Q: What does DFT (PBEsol) give for Be substituting for Si in SiC2N4 (Pn-3m) (1 in 8)?
A: The a-axis lattice constant is 6.658 angstrom, the mean dopant-site bond length (CN = 4) is 1.663 angstrom and the change in cell volume per atom is -0.492 %.

Q: What does HSE06 hybrid DFT give for an ordered Ge$_{0.5}$Si$_{0.5}$O$_{2}$(010) slab (Cmmm, orthorhombic) (9.2 Å film)?
A: The calculated lowest direct band-gap energy E$_{dir}$ is 4.141 eV.

Task: estimate the HSEsol result for an ultrathin sheet of La$_{2}$PbI$_{2}$ (R$\bar{3}$m, rhombohedral) (2 layers).
Answer: ionisation energy 4.64 eV

Q: What does MACE-MPA-0 (machine-learned potential) give for CaCo$_{2}$SiP (I4mm, tetragonal)?
A: The G$_{Hill}$ is 63.66 GPa, the Young's modulus (Voigt–Reuss–Hill average) is 153.7 GPa, the second-order elastic constant C$_{11}$ is 209.2 GPa, the second-order elastic constant C$_{12}$ is 56.78 GPa, the second-order elastic constant C$_{13}$ is 55.24 GPa and the second-order elastic constant C$_{33}$ is 93.72 GPa.

Q: What does PBEsol+D3(BJ) give for the (11-20) surface of Ga3AlP3Sb (R3m) (9.9 Å film) (remark: doubtful: it includes the strain energy of another functional's geometry)?
A: The specific surface energy is 0.97 J m⁻².

Q: What does r2SCAN meta-GGA give for In$_{5}$GaPAs$_{5}$ (Cm, monoclinic)?
A: The calculated density is 5.384 g/cc, the average nearest-neighbor distance is 2.536 angstrom, the a-axis lattice constant is 7.347 angstrom, the cell parameter along the b axis is 12.74 angstrom, the c is 7.334 angstrom and the conventional-cell β is 109.4 °.

Task: estimate the HSE06 hybrid DFT result for neutral Sn$_{Mg}$ (site 1 of 2) in Mg$_{2}$PbSnSe$_{4}$ (Pmm2, orthorhombic) (32-atom cell).
Answer: calculated largest energy gap near the Fermi level 0.717 eV and calculated electronic gap between occupied and empty levels 0.717 eV

Task: estimate the PET-MAD-S 1.6 (machine-learned potential) result for Ti$_{6}$RuCu$_{5}$ (Cmm2, orthorhombic).
Answer: G$_{Hill}$ 54.53 GPa, Young's modulus (Voigt–Reuss–Hill average) 143.2 GPa, isotropic Poisson ratio (VRH) 0.313, longitudinal wave velocity of the polycrystalline aggregate 5.410 km s⁻¹, polycrystalline transverse sound velocity 2.822 km s⁻¹ and θ$_{D}$^el 387.6 K